Calculations on the (100) surface of Sc5InN6 (space group C2/m) (13.7 Å film) with PET-OMAD-S+D3(BJ) (machine-learned potential) yield a surface energy γ of 2.0 J m-2.
With PBE+D3(BJ), we obtain for Se substituting for S in BiSbSTe2 (space group R3m) (1 in 7) a ΔE_sub of 0.2 eV.
Calculations on Hf2ZrTiO8 (hafnium zirconium titanium oxide) (space group P1) with DFT (PBE) yield a D_calc of 7.516 g/cm³, a mean nearest-neighbour distance of 1.995 Å, an a of 5.095 Å, a length of lattice vector b of 5.102 Å, a cell length c of 5.361 Å and a mean bond length at the Zr site for 7-fold coordination of 2.185 Å.
With DFT (PBEsol), we obtain for the (11-20) face of InAlPAs (space group R3m) (thickness t = 4.1 Å) a mean nearest-neighbour distance of 2.390 Å, a film thickness measured between the outermost atomic centers of 2.867 Å and a shortest interatomic distance of 2.299 Å.